Calculated properties

O interstitial near the amorphous HfO$_{2}$/amorphous SiO$_{2}$ interface, interface 2, 1.0 Å into a-HfO$_{2}$, bonds to 2 Hf + 1 O (q = +2) and to 2 Hf + 1 Si (q = -2) / HSE06 (remark: one site in one model; a metastable level; the glass itself may hold the carrier; the defect moves or rebonds away from this site; this method missed its lab check) / ε(+1/0) − E$_{VBM}$, a-HfO$_{2}$: 0.52 eV / depth of the (+1/0) defect level below the conduction band edge of amorphous HfO$_{2}$: 5.04 eV / ε(+1/0) − E$_{VBM}$, a-SiO$_{2}$: 1.00 eV / depth of the (+1/0) defect level below the conduction band edge of amorphous SiO$_{2}$: 6.47 eV